DFT results

With DD-PBE0, we obtain for self-trapped holes (a peroxide at charge +2) in amorphous In-Ga-Zn oxide (In:Ga:Zn = 2:3:1) (remark: a learned potential made the glass; not checked against measurements, and a related check on crystals missed) an inter-site SD of the +2/0 charge transition level (CTL) for sites at the top of the VB of 0.25 eV and a s.d. across sites at the valence band maximum of the transition energy level ε(+2/0), with the VBM as the energy zero of 0.19 eV. With r²SCAN, we obtain for HfO2 (polar orthorhombic, No. 29) doped with Al on 6.25% of cation sites and H on 3.12% of anion sites (stress-free, one quasi-random Hf30Al2O62H2 cell, lowest unconstrained path found for polarization reversal in 32 formula units) (remark: not checked against measurements) a switching barrier Eb of 58.8 meV per formula unit. Calculations on the oxygen–vacancy complex (O_i–V_Si) in 4H-SiC (on the quasi-cubic site of Si, net spin 1 μB at charge -1 and 0 μB at charge -2, in a metastable form at charge -1) with DD-r²SCAN (remark: the same atoms are lower as another defect; such values missed their lab check) yield a vertical emission energy for radiative electron capture at charge state -1 of 0.30 eV, a vertical absorption energy for exciting an electron from the defect at charge -2 to the conduction band of 1.13 eV, a vertical emission energy for radiative hole capture at charge state -2 of 2.37 eV and an optical ionization energy (vertical) for hole detrapping from charge -1 of 3.20 eV. With r²SCAN with HSE06 band edges, we obtain for a platinum-for-aluminum substitution (PtAl) in cubic ordered In0.25Al0.75P (space group P-43m) (an ordered alloy, in the growth that favours it most, with chemical potentials relative to the elements of -1.34 eV for Pt and -0.98 eV for Al) (remark: the defect may not keep this charge in a larger cell; not checked against measurements) a charge-state +3 formation energy (EF at the VB maximum) of 2.35 eV. Calculations on SiF2 adsorbed on Si-terminated ZrSi2(021) (axes c < a < b) with rev-vdW-DF2 (remark: this method missed its lab check) yield a chemisorption or physisorption energy (negative if bound) of -2.09 eV and an energy of formation from HF(g), SiH4(g) and H2(g) of -3.19 eV. With ωB97M(2) with measured sublimation enthalpies and rev-vdW-DF2's formation energy of the solid, we obtain for the reaction RuCl2(CO)3(g) + Al(CH3)3(g) → RuAl(s) + 1/2 C2H6(g) + 2 CH3Cl(g) + 3 CO(g) (remark: the same calculation in ωB97M-V missed its lab check) a ΔH_298K for the reaction of 0.46 eV. Calculations on a regular Zr-O bond near the interface of orthorhombic Hf0.5Zr0.5O2(100) on amorphous SiO2 (0.6 Å into the orthorhombic Hf0.5Zr0.5O2 from interface 1, total charge 0, reaction: Zr-O + H2O → Zr-OH + H-O) with HSE06 (remark: one path at one site in one model; not checked against measurements) yield a reaction energy, ΔE of -0.40 eV. With r²SCAN, we obtain for zirconium diffusion by exchange with a vacancy in cubic Al2Pt (space group Fm-3m) (on Al's site, paired with a vacancy of Al) (remark: not checked against measurements; activation energies built on it missed their lab check) a barrier to long-range 3D migration of 1.04 eV and a highest saddle-point energy for solute jumps, relative to the most stable solute–vacancy pair of 0.65 eV.